Computed values

Q: What does r2SCAN+rVV10 give for CdH4Hg3 (#71)?
A: The mean Hg Bader volume is 35.7 Å³, the mean Cd Bader volume is 25.9 Å³ and the mean H Bader volume is 10.0 Å³.

Q: What does r2SCAN give for Pt9TiZn2 (#123)?
A: The mean Ti Bader volume is 8.6 Å³, the mean Pt Bader volume is 16.6 Å³ and the mean Zn Bader volume is 9.9 Å³.

Task: estimate the r2SCAN result for N2PtTi4 (#63).
Answer: mean Ti Bader volume 9.6 Å³, mean Pt Bader volume 25.0 Å³ and mean N Bader volume 12.0 Å³

Task: estimate the r2SCAN result for Ge4Ir3Rh (#6).
Answer: mean Rh Bader volume 16.4 Å³, mean Ir Bader volume 18.6 Å³ and mean Ge Bader volume 13.0 Å³

Q: What does r2SCAN give for AlCu2Hf2InPd2 (#115)?
A: The mean Hf Bader volume is 13.6 Å³, the mean Pd Bader volume is 21.4 Å³, the mean Cu Bader volume is 15.7 Å³, the mean In Bader volume is 18.1 Å³ and the mean Al Bader volume is 9.7 Å³.

Q: What does r2SCAN give for Mg11In9Ga4 (Cmmm)?
A: The mean Mg Bader volume is 7.7 Å³, the mean In Bader volume is 34.6 Å³ and the mean Ga Bader volume is 30.9 Å³.

Task: estimate the r2SCAN+U result for AlCo2F8Na (#10).
Answer: mean Na Bader volume 7.5 Å³, mean Co Bader volume 9.5 Å³, mean Al Bader volume 3.1 Å³ and mean F Bader volume 13.5 Å³

Q: What does r2SCAN+U+rVV10 give for RbMgMnBr5 (C2/c)?
A: The mean Rb Bader volume is 28.6 Å³, the mean Mg Bader volume is 6.1 Å³, the mean Mn Bader volume is 15.2 Å³ and the mean Br Bader volume is 40.5 Å³.